First-principles data

| compound | system | theory | remark | lower limit of log10 of the uptake rate on TiSi2(001) over that on SiO2 (250 °C) | lower limit of log10 of the uptake rate on TiSi2(001) over that on SiO2 (400 °C) | lower limit of log10 of the uptake rate on TiSi2(001) over that on SiO2 (550 °C) | upper limit of log10 of the uptake rate on TiSi2(001) over that on SiO2 (250 °C) | upper limit of log10 of the uptake rate on TiSi2(001) over that on SiO2 (400 °C) | upper limit of log10 of the uptake rate on TiSi2(001) over that on SiO2 (550 °C) |
|---|---|---|---|---|---|---|---|---|---|
| bare TiSi$_{2}$(001) (C54 phase) vs OH-terminated amorphous SiO$_{2}$ (4.1 groups/nm²) | initial uptake of MoCl5 after the inhibitor butanethiol (100 Pa; a layer with a one-molecule gap in each cell wherever it stays), partial pressure of the precursor: 10 Pa | transition-state theory on optB88-vdW//r2SCAN+rVV10 (no better than guessing on published processes) | r2SCAN+rVV10 missed its lab check on sticking probabilities; first steps on ideal surfaces, not a film's selectivity; one patch of a glass that a learned potential made; the limits are for a further step that takes 1 s or no time; the slab has a lower form; this approach missed its lab check on selectivity; uptake on SiO2 may be too low; uptake on TiSi2(001) is rough | -9.8 | -11.2 | -11.6 | 0.0 | 0.4 | 0.9 |